compound; space group; case; method; remark; result
MoF6* → MoF5* + F* on Mo(321) precovered with 10.8 H/nm²; -; lateral cell area: 1.11 nm²; harmonic transition-state theory on RPBE//rev-vdW-DF2; "an adsorbed state may be short-lived; a ligand has nearly left the adsorbed molecule; may be too fast, as any rise to the separated fragments isn't counted; further bonds break past the saddle"; "log₁₀ of the forward rate constant kf (s⁻¹) at 200 °C 12.5; log₁₀ of the forward rate constant kf (s⁻¹) at 300 °C 12.5; log₁₀ of the forward rate constant kf (s⁻¹) at 400 °C 12.5"
a-HfO2/a-InGa3Zn2O8 interface with a nearby oxygen vacancy; -; z = 5.5 Å into a-HfO2 (z = 0 at interface 2), bonding neighbors: 4 Hf; HSE; one site in one model; "total spin magnetization in charge state +2 0.00 μB; shortest distance between Hf atoms on opposite sides of the vacancy, charge state +2 3.56 Å"
4-layer stack of WSi2N4 in AbBcBbA BcCaCcB CaAbAaC AbBcBbA stacking; -; stacking notation starts at the bottom, capitals mark anions; r2SCAN+rVV10; not checked against measurements; "per-interface interlayer cohesive energy 27.65 meV/Å²; potential step (top vacuum minus bottom vacuum) 401.1 mV; vertical 2D polarization (up is positive) 3.551 pC/m"
amorphous InGaZnO4; -; O atom (neighbours Ga at 1.93 Å (which has 6 O), Zn at 1.94 Å (5 O), In at 2.07 Å (5 O)), quenched structure 5, no defects, broadening of 1 eV, energy axis shifted so the ZnO peak matches experiment; r2SCAN with a full core hole; "such values missed their lab check; a learned potential made the glass"; "O K-edge XANES onset energy at σ = 0.25 Mb 531.54 eV; E_centroid (O K-edge XAS, 528–548 eV) 538.71 eV; location of the 1st of 3 maxima in the O K-edge absorption cross-section 534.5 eV; O K-edge XAS peak position (peak 2 of 3) 540.5 eV; O K-edge absorption peak energy (3rd of 3 peaks) 546.3 eV"
polar orthorhombic zirconia; -; H_{i}; HSE; a lower state may be missing; "highest stable charge q 1 e; lowest value of q among the stable charge states -1 e"
YMgCu4; F-43m, No. 216; -; RPBE; not checked against measurements; "areal ballistic conductance for transport normal to the (001) plane 0.520 ×10¹⁵ S/m²; areal ballistic conductance for transport normal to the (110) plane 0.576 ×10¹⁵ S/m²; areal ballistic conductance for transport normal to the (111) plane 0.579 ×10¹⁵ S/m²; direction-averaged specific Sharvin conductance 0.561 ×10¹⁵ S/m²"
Ti adatom on a free-standing graphene sheet with a C monovacancy edged by 3 N dopants, one on each rim site; -; -; rev-vdW-DF2 on r2SCAN+rVV10 geometries; the same calculation in r2SCAN+rVV10 missed its lab check; "E_sheet + E_free atom − E_sheet+atom at the most stable site 6.44 eV; ETS − E_free atom for penetration through the sheet -4.29 eV; energy relative to an adatom on the pristine sheet at its deepest site -4.67 eV; ΔETS for passing through the sheet (ref. adatom on pristine sheet) -2.53 eV"
gaseous RhCp(N2); -; name: (cyclopentadienyl)(dinitrogen)rhodium; ωB97X-D3(BJ); a ground state's spin is unsure; "net Hirshfeld charge on the Rh atom 0.19 e; sum of Hirshfeld atomic charges over the C5H5 ligand -0.18 e; Hirshfeld charge on the dinitrogen ligand -0.02 e; Rh Hirshfeld spin population 1.50; Hirshfeld spin population ρs(Cp) 0.40; Hirshfeld spin population on the dinitrogen ligand 0.11"
Si(100)-(2×1):F with one F per dimer atom; -; "etch step (*O)2(*SiF)SiF + HF(g) → (*O)2SiF2 + *SiHF (HF breaking the Si-Si dimer bond; O inserted in two of its back bonds), 1.18 nm² slab model"; RPBE//r2SCAN+rVV10; not checked against measurements; "energy of adsorption before reaction (negative = favourable) 0.06 eV; E_rxn (product minus isolated reactants) -1.43 eV"
CH3NCH2(ads) on NiSi2(111) with Si termination; -; -; RPBE//rev-vdW-DF2; the same calculation in rev-vdW-DF2 missed its lab check on binding energies; "adsorption free energy in the harmonic approximation at 200 °C and 10 Pa 0.74 eV; adsorption free energy in the harmonic approximation at 300 °C and 10 Pa 1.00 eV; adsorption free energy in the harmonic approximation at 400 °C and 10 Pa 1.27 eV"
4H-silicon carbide; P63mc, No. 186; O_{C}-P_{C}, 4H polytype, charge +1, on the C site with 4 Si at 1.89 Å, atom: Si with 2 C at 1.86 to 1.87 Å, 1 P at 2.24 Å, 1 O at 2.35 Å and 1 Si at 2.51 Å, 2.2 Å from the defect; PBEsol ΔSCF on r2SCAN geometries; "such values missed their lab check; the frozen core may make Si's shifts 10 to 20% too large"; "Si 2p binding energy shift with respect to the corresponding site in the pristine bulk 0.03 eV; Si 2p core-level binding energy shift relative to the average over Si sites in the perfect crystal 0.05 eV"
amorphous oxide with a metal composition of In:Ga:Zn = 5:1:6; -; "In atom (neighbours O at 2.11, 2.12, 2.13, 2.15 and 2.25 Å; nearest metal Zn at 2.99 Å; 2.02 Å from the defect) at an O vacancy holding one H (charge 0; as H on metal; the missing O was bonded to 2 In and 2 Zn; nearest metals In at 1.8 Å, In at 2.0 Å, In at 2.5 Å, Zn at 2.5 Å and Zn at 2.8 Å)"; HSE06 on r2SCAN geometries; "not checked against measurements; a learned potential made the glass; it may ionize in a larger cell; this method's Ga and In couplings were 30 to 70% too small in two measured radicals; the isotropic part lacks core polarization; this form is never the stable one in HSE06"; "¹¹⁵In isotropic hyperfine coupling constant 832 MHz; principal hyperfine parameter Aii of ¹¹⁵In (smallest in magnitude) 789 MHz; intermediate-magnitude principal value of the ¹¹⁵In hyperfine tensor 792 MHz; largest-magnitude principal value of the ¹¹⁵In hyperfine tensor 915 MHz"